Within r2SCAN + SOC, SrCd2Br6 in C2/m is found to have an energy separation of the spin-split valence bands of 0.00 meV, a VB spin-splitting coefficient α of 0.00 eV Å, a conduction-band spin splitting of 0.00 meV and a conduction-band spin-splitting constant α of 0.00 eV Å.
Within r2SCAN + SOC, PbZn2(BO3)2 in Pccn is found to have an energy separation of the spin-split valence bands of 0.00 meV, a VB spin-splitting coefficient α of 0.00 eV Å, a conduction-band spin splitting of 0.00 meV and a conduction-band spin-splitting constant α of 0.00 eV Å.
Within r2SCAN + SOC, ScGaMoO6 in P4_2nm is found to have an energy separation of the spin-split valence bands of 0.00 meV and a conduction-band spin splitting of 0.00 meV.
Ag3HBr4 in P2_1 was studied in r2SCAN + SOC, where its energy separation of the spin-split valence bands equals 0.00 meV, its VB spin-splitting coefficient α equals 0.07 eV Å, its conduction-band spin splitting equals 0.00 meV and its conduction-band spin-splitting constant α equals 0.08 eV Å.
Within r2SCAN + SOC, La3AgO6 in P2/m is found to have an energy separation of the spin-split valence bands of 0.00 meV, a VB spin-splitting coefficient α of 0.00 eV Å, a conduction-band spin splitting of 0.00 meV and a conduction-band spin-splitting constant α of 0.00 eV Å.
Ra2BiTaO6 in R-3 was studied in r2SCAN + SOC, where its energy separation of the spin-split valence bands equals 0.00 meV, its VB spin-splitting coefficient α equals 0.00 eV Å, its conduction-band spin splitting equals 0.00 meV and its conduction-band spin-splitting constant α equals 0.00 eV Å.
ReNCl4 in I4 was studied in r2SCAN + SOC, where its energy separation of the spin-split valence bands equals 9 meV, its conduction-band spin splitting equals 7 meV and its conduction-band spin-splitting constant α equals 0.15 eV Å.
C6H7N5O4S in P-1 was studied in r2SCAN + SOC, where its energy separation of the spin-split valence bands equals 0.00 meV, its VB spin-splitting coefficient α equals 0.00 eV Å, its conduction-band spin splitting equals 0.00 meV and its conduction-band spin-splitting constant α equals 0.00 eV Å.
Within r2SCAN + SOC, Rb2LiTlTe2 in Ibam is found to have an energy separation of the spin-split valence bands of 0.00 meV, a VB spin-splitting coefficient α of 0.00 eV Å, a conduction-band spin splitting of 0.00 meV and a conduction-band spin-splitting constant α of 0.00 eV Å.
Cs2TlBiO4 in I-4 was studied in r2SCAN + SOC, where its energy separation of the spin-split valence bands equals 6 meV, its VB spin-splitting coefficient α equals 0.11 eV Å and its conduction-band spin splitting equals 310 meV.
Within r2SCAN + SOC, CsK2AgO2 in I4/mmm is found to have an energy separation of the spin-split valence bands of 0.00 meV, a VB spin-splitting coefficient α of 0.00 eV Å, a conduction-band spin splitting of 0.00 meV and a conduction-band spin-splitting constant α of 0.00 eV Å.
Cs2Li2TiS4 in P4_2/mcm was studied in r2SCAN + SOC, where its energy separation of the spin-split valence bands equals 0.00 meV, its VB spin-splitting coefficient α equals 0.00 eV Å, its conduction-band spin splitting equals 0.00 meV and its conduction-band spin-splitting constant α equals 0.00 eV Å.